According to HSE06, the Al_Hf-Si_Hf associate in monoclinic hafnium dioxide (P2_1/c, No. 14) (charge 0, spin 1/2, about C1 symmetry, nucleus: O with 4 Hf at 2.14 to 2.32 Å, 2.49 Å from the atom with the most spin) (remark: a lower, rearranged state exists) has a ¹⁷O principal hyperfine coupling constant (smallest in magnitude) of -7.15 MHz, an intermediate-magnitude principal value of the ¹⁷O hyperfine tensor of -7.30 MHz, a largest-magnitude principal value of the ¹⁷O hyperfine tensor of -28.4 MHz and a core-polarisation term of the isotropic ¹⁷O HFCC of 5.63 MHz.

According to HSE06, the Mg_Al-N_O associate in corundum (aluminium oxide) (charge 0, spin 1, about C1 symmetry, nucleus: O with 4 Al at 1.85 to 2.01 Å, 2.63 Å from the atom with the most spin) has a ¹⁷O principal hyperfine coupling constant (smallest in magnitude) of -0.44 MHz, an intermediate-magnitude principal value of the ¹⁷O hyperfine tensor of -0.52 MHz, a largest-magnitude principal value of the ¹⁷O hyperfine tensor of -13.5 MHz and a core-polarisation term of the isotropic ¹⁷O HFCC of 3.30 MHz.

According to HSE06, the Co_Zr defect in monoclinic zirconium oxide (charge +1, spin 2, about C1 symmetry, nucleus: O with 1 Co at 2.19 Å and 2 Zr at 2.25 to 2.28 Å, 2.19 Å from the atom with the most spin) (remark: a lower, rearranged state exists; the ground state is unsure) has a ¹⁷O principal hyperfine coupling constant (smallest in magnitude) of 1.97 MHz, an intermediate-magnitude principal value of the ¹⁷O hyperfine tensor of 13.1 MHz, a largest-magnitude principal value of the ¹⁷O hyperfine tensor of -84.8 MHz and a core-polarisation term of the isotropic ¹⁷O HFCC of 30.3 MHz.